First-principles data

Q: What does r²SCAN give for B11 TiAg (+3% biaxial strain in the (001) plane)?
A: The density of states N(E) averaged over approximately E_F ± 0.2 eV is 0.409 states/eV per atom, the intraband plasma frequency ω_p (isotropic average) is 4.029 eV, the intraband plasma frequency ω_p (E ∥ ab) is 4.554 eV, the ħω_p,c is 2.688 eV, the ρ × λ (directional average) is 21.55 10⁻¹⁶ Ω m² and the product of resistivity and electron mean free path in the ab plane is 17.38 10⁻¹⁶ Ω m².